compound  case  theory  remark  vertical ionisation energy (VIE) [eV]  adiabatic ionization energy [eV]
gaseous InCp  name: (cyclopentadienyl)indium  B2GP-PLYP-D3(BJ)//ωB97X-D3(BJ)  not checked against measurements  8.47  7.79